crystal & functional & shortest adsorbate-surface Ta-Ta bond length [angstrom] & shortest adsorbate-to-substrate Ta–Al bond distance [angstrom] & shortest adsorbate-to-substrate C–Al bond distance [angstrom] & shortest adsorbate-to-substrate Cl–Al bond distance [angstrom] & max. Ta-C bond length (adsorbate) [angstrom] & internal Ta-Cl bond length of the adsorbate [angstrom] \\
\hline
Ta(CH3)4Cl adsorbed on the Al-terminated Al3Ta(110) surface & rev-vdW-DF2 & 2.74 & 2.82 & 2.12 & 2.38 & 2.58 & 2.60 \\